{"formula": "Cu(111) surface carrying 13.7 adsorbed chlorine atoms per nm², with no termination before adsorption", "case": "removal of one surface atom as CuCl(g), 0.66 nm² cell", "xc": "rev-vdW-DF2//r2SCAN+rVV10", "remark": "not checked against measurements; a rebuilt layer, which a real surface needn't reach; an upper bound", "removal energy (at the easiest site found, with any ligands taken from the surface) [eV]": 2.74}
{"formula": "wurtzite ZnO(0001), hydroxylated at 5.6 bridging OH per nm², with Cl substituted for 1.8 OH per nm²", "case": "removal of one surface atom as ZnCl2(g), 1.08 nm² cell", "xc": "rev-vdW-DF2//r2SCAN+rVV10", "remark": "not checked against measurements; a rebuilt layer, which a real surface needn't reach; an upper bound; the polar slab has an unscreened field", "removal energy (at the easiest site found, with any ligands taken from the surface) [eV]": 4.25}
{"formula": "initially clean β-Si3N4(10-10) surface after adsorption of 6.8 HF molecules per nm²", "case": "removal of one surface atom as NH3(g), 1.32 nm² cell", "xc": "RPBE//r2SCAN+rVV10", "remark": "not checked against measurements; a rebuilt layer, which a real surface needn't reach; an upper bound", "removal energy (at the easiest site found, with any ligands taken from the surface) [eV]": 0.23}
{"formula": "F-covered Si(100) at 3.4 F atoms/nm², starting from the clean p(2×2) buckled-dimer surface", "case": "removal of one surface atom as SiF4(g), 1.18 nm² cell", "xc": "rev-vdW-DF2//r2SCAN+rVV10", "remark": "not checked against measurements; an upper bound", "removal energy (at the easiest site found, with any ligands taken from the surface) [eV]": 3.83}
{"formula": "initially bare Si0.5Ge0.5(100), with buckled dimers (p(2×2)), after adsorbing 1.6 HCl per nm²", "case": "removal of one surface atom as GeH(g), 1.23 nm² cell", "xc": "HSE06//r2SCAN+rVV10", "remark": "not checked against measurements; an upper bound; one random arrangement of the alloy", "removal energy (at the easiest site found, with any ligands taken from the surface) [eV]": 5.86}
{"formula": "structurally rearranged OH-functionalized amorphous InGaZnO4 that has adsorbed 6.9 HF molecules per square nanometer", "case": "removal of one surface atom as InF3(g), 1.16 nm² cell", "xc": "RPBE//r2SCAN+rVV10", "remark": "not checked against measurements; a rebuilt layer, which a real surface needn't reach; an upper bound; one patch of a glass that a learned potential made", "removal energy (at the easiest site found, with any ligands taken from the surface) [eV]": 2.99}
{"formula": "Al(111) surface carrying 10.9 adsorbed hydrogen atoms per nm², with no termination before adsorption", "case": "removal of one surface atom as AlH3(g), 0.83 nm² cell", "xc": "rev-vdW-DF2//r2SCAN+rVV10", "remark": "not checked against measurements; a rebuilt layer, which a real surface needn't reach; an upper bound", "removal energy (at the easiest site found, with any ligands taken from the surface) [eV]": 1.54}
{"formula": "initially bare diamond(100), with symmetric dimers (2×1), after adsorbing 7.9 H per nm²", "case": "removal of one surface atom as CH4(g), 1.01 nm² cell", "xc": "r2SCAN+rVV10", "remark": "not checked against measurements; an upper bound; r2SCAN+rVV10's magnetism here may be an artefact", "removal energy (at the easiest site found, with any ligands taken from the surface) [eV]": 9.46}
{"formula": "initially unpassivated, dimerized germanium (100) in the buckled p(2×2) structure, after taking up 4.7 HBr per nm² by adsorption", "case": "removal of one surface atom as GeBr2(g), 1.28 nm² cell", "xc": "HSE06//r2SCAN+rVV10", "remark": "not checked against measurements; a rebuilt layer, which a real surface needn't reach; an upper bound", "removal energy (at the easiest site found, with any ligands taken from the surface) [eV]": 2.00}
{"formula": "Ir(111) surface carrying 3.9 adsorbed bromine atoms per nm², with no termination before adsorption", "case": "removal of one surface atom as IrBr3(g), 0.76 nm² cell", "xc": "RPBE//r2SCAN+rVV10", "remark": "not checked against measurements; an upper bound", "removal energy (at the easiest site found, with any ligands taken from the surface) [eV]": 5.77}
{"formula": "hydroxyl-terminated m-HfO2 (-111), 2.3 terminal plus 2.3 bridging OH per nm², at a HF coverage of 3.1 per nm²", "case": "removal of one surface atom as H2O(g), 1.31 nm² cell", "xc": "r2SCAN+rVV10", "remark": "not checked against measurements; an upper bound", "removal energy (at the easiest site found, with any ligands taken from the surface) [eV]": 1.19}
{"formula": "initially adsorbate-free β-Ga2O3(010) surface in a rearranged configuration, at an adsorbed HCl loading of 15.3/nm²", "case": "removal of one surface atom as GaCl3(g), 1.37 nm² cell", "xc": "rev-vdW-DF2//r2SCAN+rVV10", "remark": "not checked against measurements; a rebuilt layer, which a real surface needn't reach; an upper bound", "removal energy (at the easiest site found, with any ligands taken from the surface) [eV]": 1.37}